DFT results

A complex of a lutetium dopant on a hafnium site and a carbon dopant on an oxygen site in monoclinic hafnium(IV) oxide (charge 0, spin 1/2, on the O site with 3 Hf at a mean 2.08 Å, about C1 symmetry, nucleus: Lu with 6 O at 2.15 to 2.33 Å, part of the defect, 2.86 Å from the atom with the most spin) was studied in r²SCAN on HSE06 geometries, where its Voronoi spin population of the atom equals 0.000 electrons.